| crystal | symmetry | method | result | experiment |
|---|---|---|---|---|
| Na₂PdTiO₄ | I4/mmm | r2SCAN+U | density 4.60 g/cm³; states at Fermi level 0.346 per eV per atom | - |
| Cu₂CdSiS₄ | I4̄2m | DFT (r2SCAN) | density 4.31 g/cm³; energy above competing phases -16 meV/atom; cohesive energy 3.81 eV/atom | Cu2CdSiS4 (orthorhombic, Pmn21): density = 4.27 g/cm³ (X-ray density) |
| Mg₃Ga₂P₄ | P4̄2m | DFT (r2SCAN) | density 2.94 g/cm³; cohesive energy 3.18 eV/atom | - |
| RbPtBi | I4/mmm | r2SCAN+rVV10 | density 6.82 g/cm³; energy above competing phases 293 meV/atom; cohesive energy 3.25 eV/atom; states at Fermi level 0.14 per eV per atom | - |
| VO₂F | P2₁/c | r2SCAN+rVV10 | density 3.35 g/cm³; energy above competing phases 14 meV/atom; cohesive energy 5.54 eV/atom | - |
| CaZrSb | I4/mmm | r2SCAN+rVV10 | density 5.27 g/cm³; energy above competing phases 72 meV/atom; cohesive energy 4.54 eV/atom; states at Fermi level 0.78 per eV per atom | - |
| WRu2Os | Ama2 | DFT (r2SCAN) | density 16.86 g/cm³; energy above competing phases -1 meV/atom; cohesive energy 7.22 eV/atom; states at Fermi level 0.93 per eV per atom | - |
| Zr₇In₃N₂ | Cmmm | DFT (r2SCAN) | density 7.33 g/cm³; energy above competing phases 72 meV/atom; cohesive energy 5.60 eV/atom; states at Fermi level 0.52 per eV per atom | - |